Simulation summary

Crystal & Case & Method & Remark & Calculated E$_{g}$ [eV] \\
\hline
ZrPtS$_{2}$Te$_{2}$ & sheet & RPBE & doubtful: so small a gap may close between the k-points & 0.1 \\